Computed values

At the vdW-DF2 level, a (010)-oriented surface of orthorhombic TaMn₂B₄ (tantalum manganese boride) in Immm (4.7 Å thick film) (remark: doubtful: it includes the strain energy of another functional's geometry) shows a surface energy γ of 2.79 J m-2.
According to DFT (PBEsol), a (010)-oriented surface of monoclinic BaScAuS₃ (barium scandium gold sulfide) in P2₁/m (7.8 Å thick film) has an electron affinity (EA) of 3.38 eV.
At the EV93 level, La3Pt2Cu2Ge4 in Immm shows a DOS within ~0.4 eV of EF of 0.629 states/eV per atom.
At the r2SCAN meta-GGA level, a Sb_{Fe} center in tetragonal iron digermanide (FeGe₂) in I4/mcm (1 out of 8) shows a DOS within ~0.4 eV of EF of 0.433 states/eV per atom, a degree of spin polarisation around EF of -1.10 %, a total magnetic moment per cell of 13.69 μ_B and a maximum site-projected spin moment of 2.506 μ_B.